Compound & Space group & System & Theory & Remark & γ_surf [J/m²] \\
\hline
(11-20) Al1 Ga1 In2 P4 surface & P3m1, #156 & 4.0 Å film & DFT (PBEsol) & doubtful: it includes the strain energy of another functional's geometry & 0.62 \\